First-principles data

Q: What does B3LYP-D3(BJ) saddle energies with OrbMol vibrations in transition-state theory and a hole-coating simulation give for SiHCl₃ at T = 300 °C?
A: The log₁₀ of the exposure P·t required to coat the hole, in Pa·s is 2.80.

Task: estimate the DFT-r2SCAN result for Zr7Pd13 (P-1) (no spin).
Answer: heat of formation -0.7 eV per atom

Task: estimate the DFT-r2SCAN result for hexagonal Ca₃GaN₃ (P6₃/m).
Answer: density ρ 3.44 g/cm^3, decomposition energy ΔE_d (compound minus competing phases) -8 meV per atom and energy of cohesion 4.31 eV per atom

Task: estimate the DFT-r2SCAN result for tetragonal ThFe₂SiP (P4/mmm).
Answer: density ρ 8.60 g/cm^3, decomposition energy ΔE_d (compound minus competing phases) 116 meV per atom, energy of cohesion 5.38 eV per atom and DOS at the Fermi level 0.47 per eV per atom